Computed values

DFT (LDA) run on AgInSn in Ima2 finished: volume per atom = 21.9 Å^3/atom
HSE06+D3(BJ) run on NbSeS₄ in C2/c finished: heat of formation = -0.47 eV/atom
DD-RSH-CAM run on ScGa2AlN4 in Amm2, +1.5% uniaxial strain along [100] finished: calculated band gap E_g = 3.92 eV
DFT-HSE06 run on MgAg₂GeSe₄ in I4̄, under uniaxial strain of -0.8% in the [100] direction finished: lattice parameter c = 11.46 Å, crystal density = 5.012 g cm⁻³, mean nearest-neighbor separation = 2.473 Å, shortest Se–neighbor distance in the first coordination shell = 2.373 Å, longest Se bond length in the first coordination shell = 2.698 Å, strain averaged over the two transverse directions = 0.325 %
r2SCAN+rVV10 run on BaIr₂Ni in R3m finished: volume per atom = 22.2 Å^3/atom
MACE-MPA-0 (machine-learned potential) run on SrNiPtZn₂ in Cmcm finished: lowest zone-centre optic mode frequency (negative when imaginary) = 43.35 cm^-1
DFT-HSE06 run on In₂Al₂NP₃ in Amm2, biaxial ε_∥ = -4.5%, (001) plane finished: volume per atom = 19.2 Å^3/atom
DFT-HSE06 run on AlInPBi in Pmm2 finished: calculated band gap E_g = 0.00 eV
MACE-MPA-0 (machine-learned potential) run on HfV₃CN₂ in Imm2 finished: B_0 = 212 GPa
PET-OMat-S (machine-learned potential) run on Mg4PdCu in I422 finished: elastic stiffness constant C44 = 27.54 GPa, Poisson's ratio (Voigt–Reuss–Hill average) = 0.325
SOGGA run on K3Na3SbAs2H3 in R3 finished: hole effective mass m_h* harmonically averaged over directions = 0.771 m_0
DFT-PBEsol run on Hf₂ZrGa₃Al₆ in Fmmm finished: longitudinal wave velocity of the polycrystalline aggregate = 5.864 km s⁻¹, transverse sound velocity v_t of the polycrystalline aggregate = 3.622 km s⁻¹, Debye temperature from elastic constants = 462.9 K
DFT (LDA) run on WZn₂Ag in P4/mmm finished: DOS within ~0.2 eV of E_F = 0.303 states/eV per atom
DFT (LDA) run on magnesium thioaluminate (MgAl₂S₄) in R3̄m finished: heat of formation = -1.29 eV/atom
DFT (LDA) run on KHI2 in C2/c finished: calculated band gap E_g = 3.47 eV
DFT-HSE06 run on Ca₄As₂ClI in R3̄m finished: heat of formation = -1.69 eV/atom
r2SCAN+D3(BJ) run on AlSiS in R3̄m finished: volume per atom = 21.2 Å^3/atom
r2SCAN-L run on TiMo3N4 in P-6m2 finished: volume per atom = 10.0 Å^3/atom
DFT-r2SCAN run on CdHg4Se3Te2 in Imm2, -0.8% biaxial strain in the (001) plane finished: calculated band gap E_g = 0.00 eV
DFT (LDA) run on nickel monoaluminide (NiAl) in Pmmn finished: DOS within ~0.4 eV of E_F = 0.429 states/eV per atom, total energy with respect to the CsCl structure type = 68.41 meV per atom
DFT-PBEsol run on Hf4InC2As in P-6m2 finished: lowest zone-centre optic mode frequency (negative when imaginary) = 61.43 cm^-1, phonon resistivity ρ_ph perpendicular to c at T = 300 K = 16.68 μΩ cm, c-axis resistivity due to electron-phonon scattering at 300 K = 51.42 μΩ cm, total EPC strength λ = 0.332, average distance an electron travels between collisions at 300 K = 7.928 nm
DFT-PBEsol run on Ta₄AlW₅ in P4/mmm finished: DOS within ~0.2 eV of E_F = 0.712 states/eV per atom
DFT-PBEsol run on HfRhPtSi in I4̄m2 (remark: doubtful) finished: in-plane Drude plasma frequency = 3.833 eV, ħω_p,c = 4.729 eV, resistivity–mean free path product in the basal plane = 13.03 10⁻¹⁶ Ω m²
MACE-MPA-0 (machine-learned potential) run on Sr₂Cu in Pnnm, at the lattice parameters of Sr₂Au finished: lowest zone-centre optic mode frequency (negative when imaginary) = 39.06 cm^-1
DFT-r2SCAN run on Fr2AsOCl3F2 in Cm finished: volume per atom = 27.8 Å^3/atom
DFT-PBEsol run on Zn₃GeN in Pm3̄m finished: volume per atom = 14.0 Å^3/atom
DFT-r2SCAN run on MoGeSi in C2/c, at the lattice parameters of TiGeSi finished: mean nearest-neighbor separation = 2.577 Å, mean Mo-site bond distance (CN = 10) = 2.727 Å
OFR2 run on Pt5Ag in P4/mmm finished: DOS within ~0.2 eV of E_F = 1.412 states/eV per atom
DFT-r2SCAN run on BaGa₂Te₄ in P4/nbm finished: lowest zone-centre optic mode frequency (negative when imaginary) = 31.29 cm^-1, lattice thermal conductivity (κ_xx + κ_yy + κ_zz)/3 at 300 K = 1.742 W/mK, lattice thermal conductivity perpendicular to the c axis at 300 K = 1.234 W/mK, phonon thermal conductivity along the c-axis at 300 K = 2.760 W/mK, average lattice thermal conductivity of the isotopically pure crystal at 300 K = 1.768 W/mK
HISS run on In4GaAs2P3 in R3m finished: calculated lowest direct band-gap energy E_dir = 1.097 eV, hole effective mass m_h* harmonically averaged over directions = 0.195 m_0
SevenNet-0 (machine-learned potential) run on Ta₃Mn₃Ir₃AlTl₂ in Imm2 finished: B_0 = 157 GPa
HSE06+BSE run on RbK₂InCl₄ in P2/m finished: binding energy of the first direct exciton = 1.070 eV, energy of the first bright exciton = 3.344 eV, real part of the complex refractive index at 589 nm with excitonic effects = 1.982